Computed values

Na2Pd5AlI2Br2 (space group No. 139) by r²SCAN+rVV10 -> decomposition energy ΔE_d (compound minus competing phases) 37 meV per atom, density of states at the Fermi level 0.15 per eV per atom
Zr2InCSb (space group No. 160) by r²SCAN -> decomposition energy ΔE_d (compound minus competing phases) 94 meV per atom, density of states at the Fermi level 0.39 per eV per atom
TiSi6(BH4)4F24 (space group No. 5) by r²SCAN+rVV10 -> decomposition energy ΔE_d (compound minus competing phases) 29 meV per atom
Gd2LuTiO5N (space group No. 36) by r²SCAN -> decomposition energy ΔE_d (compound minus competing phases) 51 meV per atom
Li2Y14IrO14I7Br12 (space group No. 2) by r²SCAN -> decomposition energy ΔE_d (compound minus competing phases) 44 meV per atom
KCuO (space group No. 73) by HSE -> decomposition energy ΔE_d (compound minus competing phases) 28 meV per atom
TaPt9Sn2 (space group No. 164) by r²SCAN (remark: with spin-orbit coupling) -> decomposition energy ΔE_d (compound minus competing phases) 45 meV per atom
Si39BC39As (space group P1) by r²SCAN -> decomposition energy ΔE_d (compound minus competing phases) 32 meV per atom
Cu2ReCl6 (space group No. 34) by r²SCAN+rVV10 -> decomposition energy ΔE_d (compound minus competing phases) 29 meV per atom
wurtzite InN (space group No. 186) by r²SCAN+rVV10 -> decomposition energy ΔE_d (compound minus competing phases) -126 meV per atom
Pb2ZnTeF4 (space group No. 31) by r²SCAN (remark: with spin-orbit coupling) -> decomposition energy ΔE_d (compound minus competing phases) 45 meV per atom
LaBi6SbS12 (space group P21/m) by r²SCAN+rVV10 -> decomposition energy ΔE_d (compound minus competing phases) 14 meV per atom